## rhombohedral Sc3TlB in R-3m, rhombohedral, Se replacing B (Se_B), 1 in every 7 substituted
HISS results
density of states within about 0.4 eV of the Fermi level: 0.451 states/eV per atom

## β-lead dioxide, Pt replacing Pb (Pt_Pb), 1 in every 8 substituted
HSE06 hybrid DFT results
calculated gap between filled and empty levels: 0.000 eV

## orthorhombic BeCdSe2 in Pmn2_1, orthorhombic
DD-r2SCANH results
calculated widest gap near the Fermi level: 2.837 eV
calculated gap between filled and empty levels: 2.837 eV

## hexagonal Ni3Fe(0001) surface in P6_3/mmc, hexagonal, 6.0 Å slab
r2SCAN+rVV10 results
magnetic moment: 1.33 μB per atom

## HPN2 in P212121, neutral N vacancy (2-fold site), 32-atom cell, from the pure elements
mBEEF results
remark: doubtful: it includes the strain energy of another functional's geometry
formation energy: 3.53 eV

## Sr2MgS3 in P-3m1
PBEsol+D3(BJ) results
electron effective mass: 0.43 electron masses

## hexagonal CaAuAs(11-20) surface in P6_3mc, hexagonal, 8.8 Å slab
TM results
ionization energy: 4.22 eV

## rhombohedral Sr3MoO6 in R-3, rhombohedral, neutral Sr self-interstitial (Sr_i), 40-atom cell, μ_i = μ_i(pure element)
AM05 results
remark: doubtful: it includes the strain energy of another functional's geometry
formation energy: 0.69 eV